Formula  Space group  Theory  Density of states within about 0.2 eV of the Fermi level [states/eV per atom]  Spin polarisation near the Fermi level [%]  Largest spin moment on one atom [μB]
CaFe2HfO6  R32  GGA-PBE  0.459  -75.90  2.587